DFT results

A surface Al atom (bonded to 3 O, and to C of the adsorbate; 0.5 Å above the adsorbate-free surface's top heavy atom) beside reacted ZrCp(NMe2)3 (split into C6H18N3Zr (on Al and O) and C5H5 (on Al)) on pristine α-Al2O3(0001) (coverage 0.73 per nm²) was studied in HSE06 ΔSCF on r²SCAN+rVV10 geometries (remark: its lab check passed, but had no case like this; other products may be lower), where its Al 2p3/2 BE shift from the substrate signal equals -1.23 eV.